Calculated properties

Formula  Symmetry  Theory  low-frequency dielectric constant
ThSrCl6  R-3, rhombohedral  PBEsol  7.6
Li4SSe  P4/mmm, tetragonal  PBEsol  7.9
CaAl2Te4  P4/nbm  GAM  17.6
ZrHfSi2O8  I-4, tetragonal  PBEsol  15.2